Simulation summary

With PET-OMAD-S (machine-learned potential), we obtain for BiSe in P6$_3$/mmc (remark: doubtful: it includes the strain energy of another functional's geometry) a total energy with respect to the P$\bar{3}$m1 structure of 154.9 meV per atom. With GFN1-xTB (tight binding), we obtain for BiTe in P6$_3$/mmc (initial structure: wurtzite) a total energy with respect to the P$\bar{3}$m1 structure of 481.2 meV per atom. With DFT-PBEsol, we obtain for SiSn in P63mc (remark: doubtful: it includes the strain energy of another functional's geometry) a total energy with respect to the P$\bar{3}$m1 structure of -81.62 meV per atom. With WC, we obtain for Li$_2$AgF$_3$ in C2/m a total energy with respect to the P$\bar{3}$m1 structure of 66.98 meV per atom. Calculations on La$_2$O$_3$ in P6/mmm (initial structure: P$\bar{6}$2m) with DFT-r2SCAN (remark: doubtful: it includes the strain energy of another functional's geometry) yield a total energy with respect to the P$\bar{3}$m1 structure of 262.8 meV per atom. With GFN1-xTB (tight binding), we obtain for SnSi$_2$ in P6/mmm (remark: doubtful: it relaxed to a cell whose proportions differ from the given one's by over 8%) a total energy with respect to the P$\bar{3}$m1 structure of 118.8 meV per atom.